SnP₇ [P-3] was studied in HSE06, where its calculated minimum direct band gap equals 2.27 eV.